According to DFT (LDA), Hf(Na) in NaBaP6 (space group Cm) (substitution level 1/4) (remark: doubtful: it includes the strain energy of another functional's geometry) has a substitution energy of -0.1 eV.